crystal	space group	system	method	remark	result
a free-standing (001) film of 6 cation layers cut from tetragonal (P42/nmc) HfO2	-	indexed on a 3.6 × 3.6 × 5.2 Å cell, 1×2 cell, bare	r2SCAN+rVV10	not checked against measurements; it may have no barrier to the lower form; only metastable	layer-averaged bond length for cation layer 1 (layer 1 outermost, both faces averaged) 2.042 Å; layer-averaged bond length for cation layer 2 (layer 1 outermost, both faces averaged) 2.104 Å; layer-averaged bond length for cation layer 3 (layer 1 outermost, both faces averaged) 2.124 Å
an O vacancy near the interface of amorphous HfO2 on amorphous InGa3Zn2O8	-	2.6 Å into the amorphous InGa3Zn2O8 from interface 2, total charge +1, reaction: H in the O vacancy → the vacancy + H on a nearby anion	HISS	one path at one site in one model; the products have a lower arrangement; not checked against measurements	back-reaction barrier, E_b,rev 0.46 eV; reaction energy 1.24 eV
a 5-atom Pt cluster on Al(111)	-	lowest form found, unreacted with the surface	DFT (PBEsol)	the same calculation in r2SCAN+rVV10 missed its lab check; a larger cell may hold a lower, longer shape; rests on an intact structure that is metastable against reacting with the surface	energy gain per atom on clustering of isolated adatoms (positive if clustering is favourable) 0.19 eV; E_form per atom (vs. bulk metal) -0.50 eV; fragmentation energy into adsorbed clusters of 3 and 2 atoms 0.06 eV
gas-phase ion-pair dissociation e⁻ + IrO2Br2 → IrO2Br⁺ + Br⁻ + e⁻	-	-	CCSD(T)//ωB97X-D3(BJ)	not checked against measurements; some of this molecule's thresholds have a large triples correction	thermochemical threshold at 0 K 7.58 eV
Al(Me-amd)(CH3)2 on the Al/Ir-terminated IrAl(110) surface	-	Me-amd: N,N'-dimethylacetamidinate	r2SCAN+rVV10//rev-vdW-DF2	the same calculation in rev-vdW-DF2 missed its lab check on binding energies	adsorption Gibbs free energy ΔG_ads(T, p) at T = 200 °C and p = 10 Pa, harmonic approximation -0.50 eV; adsorption Gibbs free energy ΔG_ads(T, p) at T = 300 °C and p = 10 Pa, harmonic approximation -0.15 eV; adsorption Gibbs free energy ΔG_ads(T, p) at T = 400 °C and p = 10 Pa, harmonic approximation 0.19 eV
amorphous SiO2 with 4.1 OH/nm²	-	reaction [CHO2]* + Hf(NMe2)4 → NMe2* + [CHO2]Hf(NMe2)3 (Hf(NMe2)4 = tetrakis(dimethylamido)hafnium) at a full inhibitor layer of HCOOH (bound by HCOOH + OH* → CHO2* + H2O; 4.1 per nm²), less one molecule per cell,, at a gas pressure of 10 Pa, in a 1.45 nm² simulation cell	transition-state theory on ωB97M-V//r2SCAN+rVV10	not checked against measurements; a higher saddle may lie on the way; one patch of a glass that a learned potential made; the slab has a lower form; with estimated vibrations	lg(k/s⁻¹) for the reaction starting from the adsorbed state, 250 °C 4.9
silicon	Fd-3m	interstitial Al at the Frank partial of vacancy type, Burgers vector 1/3⟨111⟩, line along ⟨110⟩, fault plane (111), core structure: 5/7 ring, with every atom fourfold, one defect per 15.4 Å of line	r2SCAN meta-GGA	not checked against measurements	core-site defect level (+1/0) above bulk E_v 0.25 eV; core-site defect level (0/-1) above bulk E_v 0.48 eV
NH3 adsorbed on Ru(0001) precovered with 1.3 PhEt per nm²	-	1.59 nm² cell, PhEt: ethylbenzene	rev-vdW-DF2	this method missed its lab check on clean surfaces; the clean surface's cell may differ in width	change in adsorption energy relative to the clean surface (positive = weaker binding) 0.20 eV
Si2N2O	Cmc21	O on N's site next to interstitial H, charge +1, spin 1/2, about C1 symmetry, nucleus: N with 3 Si at 1.72 to 1.73 Å, 2.52 Å from the atom with the most spin	HSE06 hybrid DFT	this charge is never the stable one	¹⁴N principal hyperfine coupling constant (smallest in magnitude) 4.34 MHz; intermediate-magnitude principal value of the ¹⁴N hyperfine tensor 4.35 MHz; largest-magnitude principal value of the ¹⁴N hyperfine tensor 10.5 MHz; core-polarization contribution to the ¹⁴N isotropic hyperfine coupling constant -1.76 MHz
amorphous InGaZnO4 of low density (5.24 g/cm³)	-	O atom (bonded to 3 In; to 4 In without the defect; 3.52 Å from the defect) at an O vacancy (charge +2; the missing O was bonded to 3 In and 1 Zn; nearest metals In at 2.4 Å, In at 2.6 Å, Zn at 2.8 Å, In at 3.2 Å and Zn at 3.3 Å)	LAK on r2SCAN geometries	such values missed their lab check; a learned potential made the glass; includes a lasting rearrangement of the glass; the sign means little, as η is near 1	C_Q(¹⁷O) -3.73 MHz
clean (10-10) surface of GaN	-	reaction N2H4(g) → N2H3* + H* (dissociative adsorption; N2H3 goes to the Ga atom and H to the N atom) at two bonded surface atoms (bare Ga and bare N), A = 1.32 nm² per surface cell	RPBE//r2SCAN+rVV10	not checked against measurements	adsorption energy before reaction, E(adsorbed) − E(separated) -1.23 eV; reaction energy with the separated reactants as the zero of energy, to the product -2.16 eV
clean tetragonal SrTiO3(001) with SrO as the outermost layer	-	etch step *OH + *OH → *O + H2O(g) (H2O forming from OH and a neighbouring OH; once the site has reacted with 2 HF), surface area of 1.21 nm² per cell	ωB97M-V//r2SCAN+rVV10	not checked against measurements; other bonds change too; the initial surface may have a lower form	ΔE_r to the separated products at the best site found 1.80 eV
GeNi2P	Pbcm	r2SCAN-optimized geometry, lattice parameters a > b > c	r2SCAN + spin-orbit coupling	-	ρ₀λ product along a (constant mean free path approximation) 12.7 ×10⁻¹⁶ Ω m²; b-axis ρ₀λ figure of merit in the constant-mean-free-path approximation 9.43 ×10⁻¹⁶ Ω m²; (ρ₀λ)_c, constant mean free path 9.75 ×10⁻¹⁶ Ω m²; ρ_0λ from the directionally averaged conductivity in the constant-mean-free-path approximation 10.4 ×10⁻¹⁶ Ω m²
Ru atom inserted into amorphous Nb2O5	-	q = +3, mean over supercells	r2SCAN meta-GGA	a learned potential made the glass	Bader charge on the ruthenium (Ru) atom at the migration transition state 1.46 e; M_tot at the migration TS 1 μB; minimum Ru–neighbour separation at the saddle point of the migration path 1.91 Å; distortion energy of the amorphous matrix at the saddle point for migration 4.19 eV
aqueous conversion of [RuO(HO2)(O2)(OH)(H2O)] (trigonal bipyramidal, triplet, ligand bound by 2 O, protonated at O) to [RuO(HO2)2(OH)2] (trigonal bipyramidal, singlet, ligand bound by 2 O, protonated at O ×2)	-	balanced by liquid water; ligand, in any protonation state: peroxide	LC-ωPBE-D3(BJ)/SMD//B3LYP-D4 with no outer waters	not checked against measurements; a ligand is largely a radical, so the oxidation state is only formal	standard Gibbs energy change (ΔG°, 25 °C) 43.6 kJ/mol
one He atom on free-standing graphene with a ten-atom hole (two fused rings) whose 8 rim atoms each carry one H	-	at the bottom of the physisorption potential well	r2SCAN+rVV10	-	total magnetic moment μ_tot (spin contribution) 0.00 μB
the reaction SiFCH3* → SiCH3* + F* on Si-terminated NiSi2(111)	-	-	RPBE//rev-vdW-DF2	not checked against measurements	ΔE of reaction with adsorbates at infinite separation -0.32 eV
wurtzite AlN with Mg on 8.33% of the cation sites and Zr on 8.33% of the cation sites	-	stress-free, one quasi-random Al40Mg4Zr4N48 cell, uniform polarization reversal through the layered hexagonal structure	DFT (PBEsol)	the same calculation in r2SCAN+rVV10 missed its lab check; real films switch at far lower fields	forward intrinsic coercive field (maximum-slope estimate from the switching path) 18.2 MV/cm; intrinsic coercive field for backward switching, from the steepest slope of the energy path 17.3 MV/cm
gas-phase dissociative ionization e⁻ + TiCp2Me → TiCp2 + CH3⁺ + 2 e⁻	-	-	ωB97M-V//ωB97X-D3(BJ)	not checked against measurements	thermochemical threshold at 0 K 11.82 eV
TiN(111), with a full layer of O in the places of the next N, and H on one O in three	-	HfI4 adsorbed, 0.93 nm² cell	transition-state theory on optB88-vdW//r2SCAN+rVV10	not checked against measurements	activation energy for molecular desorption from the Arrhenius equation at 250 °C 1.36 eV; log10 of the molecular desorption rate constant in s⁻¹ at 150 °C 1.8; log10 of the molecular desorption rate constant in s⁻¹ at 250 °C 4.9; log10 of the molecular desorption rate constant in s⁻¹ at 350 °C 7.0; log10 of the molecular desorption rate constant in s⁻¹ at 450 °C 8.5
ordered Hf0.5Zr0.5O2	Pc	Al–vacancy complex (Al_Hf–V_O), ferroelectric orthorhombic phase with alternating (001) planes of Hf and Zr, q = -1, at the O site neighboring 2 Hf at 2.13–2.25 Å and 2 Zr at 2.13–2.26 Å	r2SCAN meta-GGA	the vacancy's electrons may be shared out unevenly	Q_Zr (Bader, single atom at r = 4.4 Å from the defect centre) 2.66 e
reaction Ta(Cp)* + H* → Ta* + CpH* on Si-terminated TaSi2(10-12)	-	-	optB88-vdW//rev-vdW-DF2	this method puts whole depositions too far uphill	ΔE of reaction with adsorbates at infinite separation 2.37 eV
gas-phase dissociative electron attachment e⁻ + AlCl2(NHtBu) → AlCl2 + NHtBu⁻	-	-	ωB97M-V//ωB97X-D3(BJ)	not checked against measurements	thermochemical threshold at 0 K 3.63 eV
CHNH2* → NH2* + CH* on the Mo/N-terminated β-Mo2N(001) surface	-	-	harmonic transition-state theory on rev-vdW-DF2	this method missed its lab check on barriers	200 °C forward rate constant, log10(k/s⁻¹) 8.9; 300 °C forward rate constant, log10(k/s⁻¹) 9.7; 400 °C forward rate constant, log10(k/s⁻¹) 10.3; log10 of the reverse reaction rate per site in s⁻¹ at unit coverages and 300 °C -1.9
Rh	Fm-3m	randomly placed Si atoms on Rh sites, 5.8 per 100 lattice sites	LDA on PBEsol geometries	-	DOS at E_F 1.2 states/(eV atom)
H-covered Pd(111) at a coverage of 1.3 H atoms/nm², starting from the clean surface	-	surface area of 0.79 nm² per cell	r2SCAN+rVV10	its electronic state is in doubt; r2SCAN+rVV10's magnetism here may be an artefact	average net Bader charge of H adatoms in fcc hollows, each bound to 3 Pd -0.11 e; ⟨d(H–Pd)⟩ for added H with 3-fold Pd coordination in an fcc hollow 1.797 Å
gaseous SiH2F(NsBu2)	-	name: (di-sec-butylamino)fluorosilane	binary-encounter-Bethe (BEB) theory on Hartree-Fock orbitals with an ωB97M-V threshold	not checked against measurements	total electron-impact ionization cross section Q_ion(10 eV) 0.241 Å²; total electron-impact ionization cross section Q_ion(12 eV) 0.553 Å²; total electron-impact ionization cross section Q_ion(15 eV) 2.25 Å²; total electron-impact ionization cross section Q_ion(20 eV) 7.72 Å²; total electron-impact ionization cross section Q_ion(30 eV) 16.6 Å²; total electron-impact ionization cross section Q_ion(50 eV) 24.5 Å²
second transition state in the aqueous cleavage of the Si-Ge bond of Si(GeH3)(OH)2-GeH3 (a cluster model of SiGe) by HO2⁻ (keeping its O-O bond)	-	3 further explicit waters, etchant at 1 mol/L, associative path; at this point: Si-Ge breaks	B3LYP-D4/C-PCM	-	Si–Ge distance to the leaving group 3.128 Å; unsigned wavenumber of the imaginary mode 80 cm^-1
missing O atom with H added, near the boundary of amorphous Al2O3 on amorphous InGaZnO4	-	6.6 Å deep in a-InGaZnO4, measured from interface 2	r2SCAN meta-GGA	one site in one model; a lower structure may be missing; the passivant doesn't stay bonded at the defect; includes a wider rearrangement of the stack; not checked against measurements	passivation reaction energy referenced to H2 molecules, with the Fermi level at mid-gap of amorphous InGaZnO4 (negative = exothermic) -1.50 eV
single gas-phase pair of neutral As and Sb atoms	-	lowest state found, impact parameter b = 0, vs. E_cm	scalar-relativistic LDA	not checked against measurements	turning-point distance for a collision energy of 1000 eV 0.659 Å; turning-point distance for a collision energy of 3000 eV 0.4676 Å
(100)-oriented Si0.5Ge0.5 (2×1 reconstruction, starting termination of one H per dimer atom, subsequent HF uptake of 1.6 nm⁻²)	-	recoil ejection of F from the surface, outward normal impulse on the fluorine atom, bound to 1 surface silicon atom and recessed 0.23 Å from the highest atom, recoil energy 7.8 eV, one trajectory in a 1.22 nm² cell at 0 K	r2SCAN molecular dynamics	-	normal component of the F kinetic energy after 6.25 fs 6.41 eV; normal component of the F kinetic energy after 13.4 fs 4.53 eV; normal component of the F kinetic energy after 20.38 fs 3.26 eV; normal component of the F kinetic energy after 30.88 fs 2.03 eV; normal component of the F kinetic energy after 42.88 fs 1.38 eV; normal component of the F kinetic energy after 56.38 fs 1.05 eV
CH2CN adsorbed on the Co/Si-terminated CoSi(100) surface	-	-	rev-vdW-DF2	this method missed its lab check	ΔE_f (vs. CH4(g), NH3(g), H2(g)) 2.81 eV